First-principles data

crystal	space group	case	functional	result
NbZr2TiO8	I-4	-	DFT-PBEsol	crystal density 5.786 g cm⁻³; mean nearest-neighbor separation 1.943 Å; unit cell dimension a 5.001 Å; c 10.35 Å; avg. NN distance at the Nb site (4 neighbors) 1.932 Å
VTi3C4	Pm-3m, cubic	-	DFT-PBEsol	average volume per atom 10 Å^3/atom
phosphorus pentaselenide (P2Se5)	Fdd2, orthorhombic	(100)-plane biaxial strain: -2.4%	DFT-r2SCAN	computed minimum direct energy gap 0.738 eV
molybdenum phosphide (MoP)	P-6m2, hexagonal	-	PET-OMAD-S (machine-learned potential)	ΔEf -0.8 eV/atom
W5Ta5N12	P321, trigonal	-	DFT-PBEsol	mean density of states in a window of roughly ±0.4 eV centred on EF 0.356 states/eV per atom
Hf2SrBaO6	Imm2, orthorhombic	-	MS2	computed minimum direct energy gap 4.048 eV
elpasolite cesium sodium lanthanum chloride	Fm-3m, cubic	-	DFT-r2SCAN	average volume per atom 33 Å^3/atom
niobium disulphide (NbS2)	-	two-dimensional structure, in-plane εxx = εyy = +1%	DFT-PBEsol	computed bandgap energy 0.0 eV